{"formula": "monoclinic Bi3SbS6", "sg": "No. 11", "case": "n-type carriers", "xc": "HSE06 + spin-orbit coupling", "highest power factor over relaxation time (300 K) [×10¹⁰ W/(m K² s)]": 5.6, "highest power factor over relaxation time (600 K) [×10¹⁰ W/(m K² s)]": 10, "highest power factor over relaxation time (900 K) [×10¹⁰ W/(m K² s)]": 14}
{"formula": "tetragonal ScRb2Si4O10F", "sg": "No. 87", "case": "n-type carriers", "xc": "HSE06 + spin-orbit coupling", "highest power factor over relaxation time (300 K) [×10¹⁰ W/(m K² s)]": 9.8, "highest power factor over relaxation time (600 K) [×10¹⁰ W/(m K² s)]": 21, "highest power factor over relaxation time (900 K) [×10¹⁰ W/(m K² s)]": 30}
{"formula": "triclinic BaSiTe3", "sg": "No. 2", "case": "holes", "xc": "HSE06 + spin-orbit coupling", "highest power factor over relaxation time (with a coefficient of at least 100 microvolt per K, 300 K) [×10¹⁰ W/(m K² s)]": 8.7}
{"formula": "Mo2Se3S", "sg": "P3m1", "case": "holes", "xc": "r2SCAN + spin-orbit coupling", "remark": "The undoped crystal's own electrons and holes change the coefficient by 10 μV/K or more up to 10¹⁹ per cm³ at 900 K, and the second set's often at heavier doping and lower temperature too. Those values hang on the gap, and on giving electrons and holes the same relaxation time. r2SCAN usually makes a gap too narrow. HSE06 gives these bands a gap of 1.19 eV", "highest power factor over relaxation time (with a coefficient of at least 100 microvolt per K, 600 K) [×10¹⁰ W/(m K² s)]": 10}